* gas-phase dissociative ionization e⁻ + YH(NEtMe)2 → YH(NEtMe) + NEtMe⁺ (rearranged) + 2 e⁻: r²SCAN-D4//ωB97X-D3(BJ) (remark: not checked against measurements) thermochemical onset at 0 K 8.80 eV
* the gas-phase dissociative electron attachment e⁻ + MnCp(CO)2(PF3) → Mn(CO)2(PF3)⁻ + Cp: PBE0-D3(BJ)//ωB97X-D3(BJ) (remark: not checked against measurements; the double hybrid and the other functionals disagree; a ground state's spin is unsure) thermochemical onset at 0 K 2.95 eV